1. a-SiO2 surface at a coverage of 4.1 OH/nm², gain peak (mostly the O-H stretch of hydrogen-bonded OH bonded to Si; the lower in wavenumber of 2 such) in the infrared difference spectrum (after less before, reacting groups only, field normal to the surface, 20 cm-1 line width) of the step O-H* + SiMe3(OMe) → O-SiMe2(OMe)* + CH4, 1.5 nm² cell: r2SCAN+rVV10 (remark: not checked against measurements; one small patch, and a learned potential made the glass; the product may have lower forms) increase in infrared intensity per cell (equivalent single line of the same height) 77 km/mol
2. clean 2×1-reconstructed Si(001) surface, gain peak (mostly the scissor of BH2 bonded to two Ge) in the infrared difference spectrum (after less before, reacting groups only, field normal to the surface, 20 cm-1 line width) of the step BH3(g) → BH2* + H* (at the two atoms of one dimer (bare Ge and bare Ge)), 2.4 nm² cell: r2SCAN+rVV10 (remark: not checked against measurements; the product may have lower forms) increase in infrared intensity per cell (equivalent single line of the same height) 9.8 km/mol